DFT results

| crystal | system | theory | remark | shortest edge of the pseudocubic cell [Å] | middle edge of the pseudocubic cell [Å] | longest edge of the pseudocubic cell [Å] |
|---|---|---|---|---|---|---|
| Si-doped tetragonal HfO2 (P42/nmc) with 6.25% of the cation sites substituted | on a (001) polar-phase template at +1% epitaxial strain, in its own energetically favored orientation, one Hf30Si2O64 quasirandom configuration | PBEsol | not checked against measurements; the tetragonal cell is distorted, and is tetragonal only on average | 5.017 | 5.038 | 5.317 |
| Pbcn-phase HfO2 with Y and Ta substituting 3.12% and 3.12% of the cations, respectively | fully relaxed, single Hf30YTaO64 SQS | r²SCAN | not checked against measurements | 4.912 | 5.227 | 5.742 |
| tetragonal (P42/nmc) HfO2 with Sn on 3.12% of the cation sites and uncompensated vacancies on 3.12% of the O sites | stress-free, one quasi-random Hf31SnO62 cell | r²SCAN+rVV10 | not checked against measurements | 5.050 | 5.054 | 5.184 |
| Sc-doped, O-deficient tetragonal Hf0.5Zr0.5O2 (P42/nmc) with Sc on 6.25% of cation sites and compensating vacancies on 1.56% of O sites | on a (001) polar-phase template at -2% epitaxial strain, in its own energetically favored orientation, one Hf15Zr15Sc2O63 quasirandom configuration | PBEsol | not checked against measurements | 4.933 | 5.092 | 5.128 |
| tetragonal P42/nmc phase of HfO2 with Sc on 6.25% of the cation sublattice, 1.56% of O sites vacant for charge compensation and a further 1.56% vacant without compensation | fully relaxed, single Hf30Sc2O62 SQS | r²SCAN | not checked against measurements; the tetragonal cell is distorted, and is tetragonal only on average | 5.061 | 5.094 | 5.171 |
| magnesium-doped o-HfO2 (Pbcn), dopant content 3.12% of cation sites, compensating oxygen-vacancy content 1.56% of oxygen sites | fully relaxed, single Hf31MgO63 SQS | LDA | not checked against measurements | 4.902 | 5.137 | 5.596 |
| monoclinic (P21/c) Hf0.5Zr0.5O2 with Sr on 6.25% of the cation sites and compensating vacancies on 3.12% of the O sites | stress-free, one quasi-random Hf15Zr15Sr2O62 cell | PBEsol | not checked against measurements | 5.120 | 5.231 | 5.298 |
| m-phase ZrO2 (P21/c) containing scandium at 6.25% and niobium at 6.25% of all cations | fully relaxed, single Zr28Sc2Nb2O64 SQS | HSE06 | not checked against measurements | 5.133 | 5.181 | 5.311 |